Formula & Case & Theory & Remark & ⁶⁹Ga principal hyperfine coupling constant (smallest in magnitude) [MHz] & ⁶⁹Ga principal hyperfine coupling constant (second largest in magnitude) [MHz] & Gallium-69 hyperfine parameter along the principal axis of strongest coupling [MHz] \\
\hline
gallium mononitride (GaN) & aluminum–nitrogen defect pair ($\mathrm{Al_{Ga}}$–$\mathrm{N_{i}}$), charge +1, spin 1, about Cs symmetry, nucleus: Ga with 4 N at 1.92 to 1.95 Å, 4.56 Å from the atom with the most spin, mean of 2 alike & DFT-HSE06 & the isotropic part lacks core polarization & 4.64 & 4.82 & 7.43 \\